Simulation summary

We ran DFT-r2SCAN on the V_Si–P complex in TiSi (titanium monosilicide) (space group Pnma, No. 62) (P adjacent to 2 Si and 7 Ti) and found that its ħω_min of the three P normal modes (frozen host) is 37 meV, its ħω_2 of P in the frozen host (ω1 ≤ ω2 ≤ ω3) is 39 meV and its highest P vibrational frequency ħω in the rigid-lattice approximation is 41 meV.

When P trapped at a vacancy of Ni in Ni3Si (space group Pm-3m) (P next to 11 Ni and 1 Si, one Si atom moved from its own site to a site of Ni) is calculated with DFT-r2SCAN, the ħω_min of the three P normal modes (frozen host) is 23 meV, the ħω_2 of P in the frozen host (ω1 ≤ ω2 ≤ ω3) is 30 meV and the highest P vibrational frequency ħω in the rigid-lattice approximation is 33 meV.